Calculated properties

With DFT-LDA, we obtain for Al3 Bi1 Ga1 P3 (space group No. 160) (remark: doubtful: the gap is so narrow that the bands may be inverted) an electron effective mass of 0.30 electron masses.

Calculations on Cu1 Ru1 Sr2 Zn6 (space group No. 12) (under biaxial strain of +2% in the (001) plane) with r2SCAN meta-GGA yield a volume of 21 Å³ per atom.